DFT results

product complex for the gas-phase ligand-exchange reaction IrCl₃ + Al(CH₃)₃ → Ir(CH₃)Cl₂ + Al(CH₃)₂Cl, spin multiplicity 3 by ωB97M-V//ωB97X-D3(BJ) (remark: not checked against measurements; strong spin-orbit coupling is left out) => enthalpy at 298 K with respect to the infinitely separated reactants -283.4 kJ/mol